Ti$_2$SiAsTe$_2$ (space group P-4m2), atomically thin sheet, 3 ML by r2SCAN+D3(BJ) (remark: doubtful) → cleavage energy 0.48 J/m2
GeBiSbTe4 (space group Pm), 2D sheet, 1 layer thick by r2SCAN+rVV10 → cleavage energy 0.31 J/m2
Pt$_4$S$_3$Se$_5$ (space group Pm), atomically thin sheet, 1L by rVV10 → cleavage energy 0.50 J/m2
CuNb$_2$Se$_6$ (space group C2/m), atomically thin sheet, 1L by rVV10 → cleavage energy 0.44 J/m2